First-principles data

cubic MgAuSb(110) surface (F-43m), 6.8 Å thick layer by DFT-PBEsol -> electronic DOS in a window of about ±0.2 eV centered on the Fermi energy 0.321 states/eV per atom
Y3AgZn2 (P4/mmm) by WC -> electronic DOS in a window of about ±0.2 eV centered on the Fermi energy 0.954 states/eV per atom
hexagonal Ca3MnGa3Ge2(10-10) surface (P-62m), 18.1 Å thick layer by hybrid DFT (HSE06) -> electronic DOS in a window of about ±0.2 eV centered on the Fermi energy 0.276 states/eV per atom, spin polarization near the Fermi level -26.09 %, largest single-site spin moment (m_max) 4.360 μB
tetragonal MgZn2Al2(100) surface (I4/mmm), 7.7 Å thick layer by DFT (LDA) (remark: doubtful) -> electronic DOS in a window of about ±0.2 eV centered on the Fermi energy 0.406 states/eV per atom
tetragonal La2Pd2In (P4/mbm) by r2SCAN+SOC (remark: doubtful) -> electronic DOS in a window of about ±0.2 eV centered on the Fermi energy 0.542 states/eV per atom
hexagonal La2PdCuGe2(11-20) surface (P-6m2), 4.3 Å thick layer by hybrid DFT (HSE06) -> electronic DOS in a window of about ±0.2 eV centered on the Fermi energy 0.756 states/eV per atom
tetragonal SrAg2SbAs(100) surface (P4/nmm), 9.2 Å thick layer by r2SCAN+SOC -> electronic DOS in a window of about ±0.2 eV centered on the Fermi energy 0.522 states/eV per atom
tetragonal ZrPd7As2(100) surface (I4/mmm), 8.1 Å thick layer by DFT (r2SCAN) -> electronic DOS in a window of about ±0.2 eV centered on the Fermi energy 0.453 states/eV per atom
hexagonal Sc2Zn3Al(10-10) surface (P63/mmc), 4.5 Å thick layer by DFT-PBEsol -> electronic DOS in a window of about ±0.2 eV centered on the Fermi energy 1.141 states/eV per atom
orthorhombic NbMoSe3Te (Pmn21), nanosheet, number of layers: 3 by MS-PBEl -> electronic DOS in a window of about ±0.2 eV centered on the Fermi energy 0.765 states/eV per atom
tetragonal LuAg4(110) surface (I4/m), 9.4 Å thick layer by hybrid DFT (HSE06) -> electronic DOS in a window of about ±0.2 eV centered on the Fermi energy 0.329 states/eV per atom
tetragonal Ti3Ru2Pt(101) surface (P4/mmm), 8.8 Å thick layer by DFT (LDA) -> electronic DOS in a window of about ±0.2 eV centered on the Fermi energy 0.797 states/eV per atom
Ta4WRu (P4/mmm), (110) surface, 6.8 Å film by MS-B86bl -> electronic DOS in a window of about ±0.2 eV centered on the Fermi energy 1.074 states/eV per atom
MgSc2Au4In, (11-20)-oriented film, ~12 Å thick ({110} of the parent cubic lattice) by optB88-vdW -> electronic DOS in a window of about ±0.2 eV centered on the Fermi energy 0.550 states/eV per atom
cubic TiMnRhCo(110) surface (F-43m), 4.2 Å thick layer by BEEF-vdW -> electronic DOS in a window of about ±0.2 eV centered on the Fermi energy 0.860 states/eV per atom, spin polarization near the Fermi level -8.32 %, largest single-site spin moment (m_max) 3.561 μB
orthorhombic SrAgAl2Si(100) surface (Imm2), 4.2 Å thick layer by DFT-PBEsol -> electronic DOS in a window of about ±0.2 eV centered on the Fermi energy 0.470 states/eV per atom
trigonal HfNbCSn(11-20) surface (P-3m1), 8.2 Å thick layer by DFT (r2SCAN) -> electronic DOS in a window of about ±0.2 eV centered on the Fermi energy 0.516 states/eV per atom
Ta4NbMo5 (P4/mmm), (101) surface, 9.4 Å film by DFT (r2SCAN) -> electronic DOS in a window of about ±0.2 eV centered on the Fermi energy 0.823 states/eV per atom
KRh2P2 (I4/mmm), (100) surface, 7.8 Å film by DFT-PBEsol -> electronic DOS in a window of about ±0.2 eV centered on the Fermi energy 0.676 states/eV per atom
tetragonal Ba2AuO4(001) surface (I4/mmm), 19.3 Å thick layer by DFT (LDA) -> electronic DOS in a window of about ±0.2 eV centered on the Fermi energy 0.169 states/eV per atom
orthorhombic CoPt2(001) surface (Cmcm), 7.6 Å thick layer by DFT-PBEsol -> electronic DOS in a window of about ±0.2 eV centered on the Fermi energy 1.383 states/eV per atom, spin polarization near the Fermi level -50.38 %, largest single-site spin moment (m_max) 2.090 μB
Zr3Ag5, (110)-oriented film, ca. 7 Å thick, outermost silver exchanged for zinc by DFT (r2SCAN) -> electronic DOS in a window of about ±0.2 eV centered on the Fermi energy 0.727 states/eV per atom
Sc3Se2S (Immm), (100) surface, 3.7 Å film by N12 -> electronic DOS in a window of about ±0.2 eV centered on the Fermi energy 0.718 states/eV per atom
tetragonal Sc4ZrAg5(101) surface (P4/mmm), 9.9 Å thick layer by DFT (r2SCAN) -> electronic DOS in a window of about ±0.2 eV centered on the Fermi energy 1.002 states/eV per atom